At the PBEsol+D3(BJ) level, Cd at the Cu position (Cd_Cu) in Cu3AsS4 [P-43m, cubic] (1-in-12 replacement) (remark: doubtful: it includes the strain energy of another functional's geometry) shows a ΔE_sub of -0.07 eV. At the LDA level, In at the Ga position (In_Ga) (site 4 of 5) in Al3Ga5N5P3 [P3m1, trigonal] (1-in-15 replacement) (remark: doubtful: it includes the strain energy of another functional's geometry) shows a ΔE_sub of 1.75 eV. According to r2SCAN, Zr at the Hf position (Zr_Hf) (site 1 of 2) in Hf4C2SbAs [P-6m2, hexagonal] (1-in-16 replacement) has a ΔE_sub of -0.08 eV. According to MACE-MPA-0 (machine-learned potential), Ir substituting for Co in NbCoAl5 [P4/mmm] (1 in 4) has a ΔE_sub of -0.66 eV. At the HSE06 level, Al at the Ge position (Al_Ge) in ordered Sn0.5Ge0.125Si0.375 [Amm2, orthorhombic] (1-in-4 replacement) (remark: doubtful: it includes the strain energy of another functional's geometry) shows a ΔE_sub of 0.68 eV. At the r2SCAN+SOC level, Lu at the Sc position (Lu_Sc) in ZrAgScSe4 [Imma, orthorhombic] (1-in-4 replacement) (remark: doubtful: it includes the strain energy of another functional's geometry) shows a ΔE_sub of -0.26 eV. At the r2SCAN+SOC level, Ag at the Tl position (Ag_Tl) (site 2 of 2) in TlAuSb [Pna2_1, orthorhombic] (1-in-8 replacement) (remark: doubtful: it includes the strain energy of another functional's geometry) shows a ΔE_sub of 0.65 eV. According to PBEsol, Se at the As position (Se_As) (site 5 of 5) in Al5GaAs5Sb [Pm, monoclinic] (1-in-20 replacement) has a ΔE_sub of 0.36 eV. According to r2SCAN+D3(BJ), Sc at the Ca position (Sc_Ca) in CuLaCaSSe2 [Cmcm, orthorhombic] (1-in-6 replacement) has a ΔE_sub of 1.70 eV. According to PET-OMat-S (machine-learned potential), P at the S position (P_S) (site 1 of 3) in AlLa3BeS7 [P6_3, hexagonal] (1-in-28 replacement) has a ΔE_sub of 2.94 eV. At the r2SCAN+rVV10 level, Ni at the Cu position (Ni_Cu) in CuIr3Hf4 [Pmm2, orthorhombic] (1-in-4 replacement) (remark: doubtful: it includes the strain energy of another functional's geometry) shows a ΔE_sub of -0.54 eV. At the PET-OMAD-S (machine-learned potential) level, Na at the Ir position (Na_Ir) in Ir3Ca5O12 [P-62m, hexagonal] (1-in-6 replacement) shows a ΔE_sub of 1.45 eV.